DFT results

Crystal & Space group & Theory & Energy offset between the first and second valence bands [eV] \\
\hline
C₁₄H₁₀F₂N₂ & No. 14 & r2SCAN+rVV10 & 0.00 \\